compound  system  theory  remark  result
single gas-phase pair of neutral Kr and Ta atoms  lowest-lying state found, classical elastic scattering, repulsive part of the interaction, vs. relative kinetic energy  scalar-relativistic r2SCAN  not checked against measurements  σm at 100 eV 5.10 Å²; σm at 300 eV 3.20 Å²; σm at 1000 eV 1.78 Å²; σm at 3000 eV 0.989 Å²
single gas-phase pair of neutral Na and Br atoms  lowest-lying state found, classical elastic scattering, repulsive part of the interaction, vs. relative kinetic energy  scalar-relativistic Hartree-Fock  not checked against measurements  σm at 100 eV 3.14 Å²; σm at 300 eV 1.79 Å²; σm at 1000 eV 0.884 Å²; σm at 3000 eV 0.399 Å²
single gas-phase pair of neutral V and Cs atoms  lowest-lying state found, classical elastic scattering, repulsive part of the interaction, vs. relative kinetic energy  scalar-relativistic ωB97M-V  not checked against measurements  σm at 100 eV 4.78 Å²; σm at 300 eV 2.91 Å²; σm at 1000 eV 1.50 Å²; σm at 3000 eV 0.775 Å²
single gas-phase pair of neutral B and Ca atoms  lowest-lying state found, classical elastic scattering, repulsive part of the interaction, vs. relative kinetic energy  scalar-relativistic MP2  not checked against measurements  σm at 100 eV 2.01 Å²; σm at 300 eV 1.05 Å²; σm at 1000 eV 0.410 Å²; σm at 3000 eV 0.155 Å²
an isolated pair of neutral V and Pb atoms  lowest electronic state found, classical scattering by the repulsive part of the potential, by centre-of-mass energy  scalar-relativistic ωB97M-V  not checked against measurements  σm at 100 eV 4.93 Å²; σm at 300 eV 3.02 Å²; σm at 1000 eV 1.64 Å²; σm at 3000 eV 0.882 Å²
single gas-phase pair of neutral Ne and Mg atoms  lowest-lying state found, classical elastic scattering, repulsive part of the interaction, vs. relative kinetic energy  scalar-relativistic r2SCAN  not checked against measurements  σm at 100 eV 2.27 Å²; σm at 300 eV 1.15 Å²; σm at 1000 eV 0.465 Å²; σm at 3000 eV 0.185 Å²
single gas-phase pair of neutral H and Cr atoms  lowest-lying state found, classical elastic scattering, repulsive part of the interaction, vs. relative kinetic energy  scalar-relativistic CCSD(T)  not checked against measurements; less sure, as one determinant describes the pair poorly  σm at 1000 eV 0.117 Å²; σm at 3000 eV 0.0322 Å²
single gas-phase pair of neutral He and Cu atoms  lowest-lying state found, classical elastic scattering, repulsive part of the interaction, vs. relative kinetic energy  scalar-relativistic LDA  not checked against measurements  σm at 100 eV 1.14 Å²; σm at 300 eV 0.558 Å²; σm at 1000 eV 0.225 Å²; σm at 3000 eV 0.0811 Å²
single gas-phase pair of neutral Ca and Ga atoms  lowest-lying state found, classical elastic scattering, repulsive part of the interaction, vs. relative kinetic energy  scalar-relativistic MP2  not checked against measurements  σm at 100 eV 3.70 Å²; σm at 300 eV 2.12 Å²; σm at 1000 eV 1.06 Å²; σm at 3000 eV 0.533 Å²
an isolated pair of neutral La atoms  lowest electronic state found, classical scattering by the repulsive part of the potential, by centre-of-mass energy  scalar-relativistic LDA  not checked against measurements  σm at 100 eV 6.27 Å²; σm at 300 eV 3.92 Å²; σm at 1000 eV 2.13 Å²; σm at 3000 eV 1.14 Å²
single gas-phase pair of neutral Li and Sr atoms  lowest-lying state found, classical elastic scattering, repulsive part of the interaction, vs. relative kinetic energy  scalar-relativistic MP2  not checked against measurements; less sure, as one determinant describes the pair poorly  σm at 100 eV 2.16 Å²; σm at 300 eV 1.04 Å²; σm at 1000 eV 0.421 Å²; σm at 3000 eV 0.152 Å²
an isolated pair of neutral O and Ar atoms  lowest electronic state found, classical scattering by the repulsive part of the potential, by centre-of-mass energy  scalar-relativistic Hartree-Fock  not checked against measurements  σm at 100 eV 2.06 Å²; σm at 300 eV 1.22 Å²; σm at 1000 eV 0.531 Å²; σm at 3000 eV 0.209 Å²
an isolated pair of neutral Lu and Hf atoms  lowest electronic state found, classical scattering by the repulsive part of the potential, by centre-of-mass energy  scalar-relativistic r2SCAN  not checked against measurements  σm at 100 eV 5.03 Å²; σm at 300 eV 3.37 Å²; σm at 1000 eV 2.05 Å²; σm at 3000 eV 1.23 Å²
single gas-phase pair of neutral Ar and Mn atoms  lowest-lying state found, classical elastic scattering, repulsive part of the interaction, vs. relative kinetic energy  scalar-relativistic r2SCAN  not checked against measurements  σm at 100 eV 3.21 Å²; σm at 300 eV 1.84 Å²; σm at 1000 eV 0.946 Å²; σm at 3000 eV 0.442 Å²
single gas-phase pair of neutral As and Ir atoms  lowest-lying state found, classical elastic scattering, repulsive part of the interaction, vs. relative kinetic energy  scalar-relativistic r2SCAN  not checked against measurements  σm at 100 eV 4.65 Å²; σm at 300 eV 3.08 Å²; σm at 1000 eV 1.75 Å²; σm at 3000 eV 0.975 Å²
an isolated pair of neutral Fe and Tl atoms  lowest electronic state found, classical scattering by the repulsive part of the potential, by centre-of-mass energy  scalar-relativistic MP2  not checked against measurements; less sure, as one determinant describes the pair poorly  σm at 100 eV 4.76 Å²; σm at 300 eV 2.96 Å²
an isolated pair of neutral K and Mo atoms  lowest electronic state found, classical scattering by the repulsive part of the potential, by centre-of-mass energy  scalar-relativistic MP2  not checked against measurements; less sure, as one determinant describes the pair poorly  σm at 100 eV 4.06 Å²; σm at 300 eV 2.46 Å²; σm at 1000 eV 1.29 Å²; σm at 3000 eV 0.623 Å²
an isolated pair of neutral B and La atoms  lowest electronic state found, classical scattering by the repulsive part of the potential, by centre-of-mass energy  scalar-relativistic MP2  not checked against measurements  σm at 100 eV 2.86 Å²; σm at 300 eV 1.58 Å²
an isolated pair of neutral Sr and W atoms  lowest electronic state found, classical scattering by the repulsive part of the potential, by centre-of-mass energy  scalar-relativistic MP2  not checked against measurements; less sure, as one determinant describes the pair poorly  σm at 100 eV 4.99 Å²; σm at 300 eV 3.24 Å²; σm at 1000 eV 1.85 Å²
single gas-phase pair of neutral As and Rh atoms  lowest-lying state found, classical elastic scattering, repulsive part of the interaction, vs. relative kinetic energy  scalar-relativistic CCSD(T)  not checked against measurements  σm at 100 eV 4.37 Å²; σm at 300 eV 2.85 Å²; σm at 1000 eV 1.55 Å²; σm at 3000 eV 0.823 Å²
single gas-phase pair of neutral Te and Tl atoms  lowest-lying state found, classical elastic scattering, repulsive part of the interaction, vs. relative kinetic energy  scalar-relativistic ωB97M-V  not checked against measurements  σm at 100 eV 5.97 Å²; σm at 300 eV 3.97 Å²; σm at 1000 eV 2.32 Å²; σm at 3000 eV 1.29 Å²
single gas-phase pair of neutral Rh and Bi atoms  lowest-lying state found, classical elastic scattering, repulsive part of the interaction, vs. relative kinetic energy  scalar-relativistic CCSD(T)  not checked against measurements  σm at 100 eV 5.77 Å²; σm at 300 eV 3.81 Å²
single gas-phase pair of neutral Rh and Cs atoms  lowest-lying state found, classical elastic scattering, repulsive part of the interaction, vs. relative kinetic energy  scalar-relativistic LDA  not checked against measurements  σm at 100 eV 5.19 Å²; σm at 300 eV 3.48 Å²; σm at 1000 eV 1.99 Å²; σm at 3000 eV 1.08 Å²
single gas-phase pair of neutral Se and Ir atoms  lowest-lying state found, classical elastic scattering, repulsive part of the interaction, vs. relative kinetic energy  scalar-relativistic PBE0  not checked against measurements  σm at 100 eV 4.72 Å²; σm at 300 eV 3.13 Å²; σm at 1000 eV 1.78 Å²; σm at 3000 eV 0.990 Å²